LAK + Landauer transport run on interstitial O at a high-Σ asymmetric grain boundary in bcc Mo (Σ75, (3 -4 0)/(2 -11 10), 52.2°), number 3 of 142 candidate sites, most stable first, ranked by a machine-learned force field, solute areal density 0.67 nm⁻² (remark: the same calculation in r2SCAN missed its lab check on pure metals' clean boundaries) finished: impurity-induced excess boundary resistance (resistance × area) = 0.024 fΩ m², resistance-area product = 1.02 fΩ m², average reflection probability R for electrons incident from the (3 -4 0) grain = 54.1 %, average reflection probability R for electrons incident from the (2 -11 10) grain = 53.4 %, Landauer conductance per unit area = 0.5256 ×10¹⁵ S/m²